Crystal & Space group & Functional & Remark & Bulk modulus [GPa] \\
\hline
Au8 In1 & C2/m, monoclinic & GGA-PBEsol & - & 159 \\
Mg1 Rh1 Zr2 & P4mm, tetragonal & PET-OMAD-S (machine-learned potential) & - & 88 \\
Ag1 Se3 Sr1 Y1 & P2$_1$/m, monoclinic & GGA-PBEsol & - & 48 \\
YPt5Al2 & I4/mmm & GGA-PBEsol & - & 196 \\
Cu1 Pt2 Ti3 & P4/mmm, tetragonal & PET-OMAD-S (machine-learned potential) & - & 167 \\
Au1 Ge1 P2 & I$\bar{4}$2d, tetragonal & PET-OMat-S (machine-learned potential) & - & 78 \\
Cs2Rb2OAt2 & I4/mmm & PET-MAD-S 1.6 (machine-learned potential) & - & 9 \\
Ba2 Hg1 In1 & Immm, orthorhombic & GGA-PBEsol & - & 27 \\
Co1 Pt1 & I4$_1$/amd, tetragonal & GGA-PBEsol & - & 252 \\
Ga2 S5 & C2/m, monoclinic & rev-vdW-DF2 & - & 24 \\
Al1 Cr1 In2 O6 & R3, rhombohedral & MACE-MPA-0 (machine-learned potential) & - & 181 \\
Mg5 Pd4 Sn1 & P4/mmm, tetragonal & SevenNet-l3i5 (machine-learned potential) & - & 82 \\
LaGaTeSe & Pm & PET-MAD-S 1.6+D3(BJ) (machine-learned potential) & - & 53 \\
Mg2 Ni1 O4 Zn1 & Cmmm, orthorhombic & rigid-ion Morse (force field) & not the ground state & 179 \\
Ta4Pt4Si3Ge & Cm & r²SCAN & - & 205 \\
La3 Zn2 & I4/mmm, tetragonal & PET-MAD-S 1.6 (machine-learned potential) & - & 34 \\
P1 Ru2 Si1 Sr1 & I4mm, tetragonal & PET-MAD-S 1.6 (machine-learned potential) & - & 70 \\
H6 Hf1 K2 & P$\bar{6}$2m, hexagonal & SevenNet-l3i5 (machine-learned potential) & - & 29 \\
Au1 Ba1 Ga1 & P2$_1$3, cubic & GGA-PBEsol & - & 52 \\
Sr2Ag2ZrS5 & C2/m & GGA-PBEsol & - & 71 \\
Ag1 Cu3 S8 Sb4 & Pm, monoclinic & PET-MAD-S 1.6 (machine-learned potential) & - & 41 \\
Mg1 P1 Sn1 & P4/nmm, tetragonal & SevenNet-0 (machine-learned potential) & - & 30 \\
ordered Al$_{0.5}$Ga$_{1.5}$SSe$_2$ & P1, triclinic & GGA-PBEsol & doubtful: it relaxed to a cell whose proportions differ from the given one's by over 8% & 32 \\
K2SCl6 & Fm-3m & PET-MAD-S 1.6+D3(BJ) (machine-learned potential) & - & 20 \\
Cs2 H6 Si1 & Fm$\bar{3}$m, cubic & GGA-PBEsol & - & 19 \\
Cu1 Fe1 Ge3 Mn1 & Imma, orthorhombic & PET-OMat-S (machine-learned potential) & - & 118 \\
Ag3 Bi1 Cd2 O6 & C2/m, monoclinic & GGA-PBEsol & - & 101 \\
Ag1 Al4 Ge2 La1 & R$\bar{3}$m, rhombohedral & GGA-PBEsol & - & 82 \\
Si6 V1 W2 & C222, orthorhombic & GGA-PBEsol & - & 219 \\
ordered Cd$_{0.5}$Hg$_{0.5}$Se$_{0.5}$Te$_{0.5}$ & Pmc2$_1$, orthorhombic & PET-OMat-S (machine-learned potential) & - & 37 \\
C1 Ge1 Si9 Sn3 & Cm, monoclinic & r²SCAN & - & 80 \\
Ag1 Co2 & P$\bar{3}$m1, trigonal & EAM (force field) & - & 150 \\